Simulation summary

amorphous SiO₂ network, reaction Si-O + CH3OH → Si-OCH3 + H-O of one molecule with one Si-O bond, lowest found in a search over such bonds by r²SCAN+rVV10 (remark: barely checked against measurements; a learned potential made the glass; probably about 0.2 eV too low, to judge by coupled cluster on molecules) → energy of the transition state with respect to the separated reactants (free molecule and glass) 0.18 eV
amorphous Al2O3 with 7.2 OH per nm², reaction O-H* + HfCp2Me2 → O-Hf(C5H5)Me2* + CpH (HfCp2Me2 = bis(cyclopentadienyl)dimethylhafnium), 1.11 nm² cell by ωB97M-V//r²SCAN+rVV10 (remark: r2SCAN+rVV10 missed its lab check on barriers; a lower path may exist; one patch of a glass that a learned potential made; the slab has a lower form) → TS energy relative to separated reactants -0.08 eV
a-Si₃N₄ slab terminated by NH₂ (4.3 nm⁻²) and NH (4.3 nm⁻²), reaction [C5H7O2]* + Ru(EtCp)(dmpd) → dmpd* + [C5H7O2]Ru(EtCp) (Ru(EtCp)(dmpd) = (2,4-dimethylpentadienyl)(ethylcyclopentadienyl)ruthenium) at a full inhibitor layer of acetylacetone (enol) (bound by Hacac + NH2* → C5H7O2* + NH3; 3.4 per nm²), less one molecule per cell,, 1.16 nm² cell by optB88-vdW//r²SCAN+rVV10 (remark: not checked against measurements; from a constrained structure, not a true saddle; its edge-sharing tetrahedra may be unusually reactive; one patch of a glass that a learned potential made; the slab has a lower form) → TS energy relative to separated reactants 5.91 eV
W (110), bare, reaction [C4H10O3P]H* + Mo(NtBu)2(NMe2)2 → [C4H10O3P]Mo(NtBu)2(NMe2)* + HNMe2 (Mo(NtBu)2(NMe2)2 = bis(tert-butylimido)bis(dimethylamido)molybdenum) at a full inhibitor layer of butylphosphonic acid (bound by BuPO3H2 → PC4H10O3* + ½ H2; 5.4 per nm²), less one molecule per cell,, 1.48 nm² cell by rev-vdW-DF2//r²SCAN+rVV10 (remark: not checked against measurements; from a constrained structure, not a true saddle; other bonds change too; the reference layer relaxed to a lower form; the top may be a constrained point on the way into the layer) → TS energy relative to separated reactants 0.52 eV, Ea from the adsorbed state 1.12 eV